Calculated properties

Task: estimate the PBEsol result for tetragonal Rh8Al in #139.
Answer: DOS near EF (about ±0.4 eV) 1.361 states/eV per atom

Task: estimate the r2SCAN+SOC result for trigonal Cu3Al in #156.
Answer: DOS near EF (about ±0.4 eV) 0.294 states/eV per atom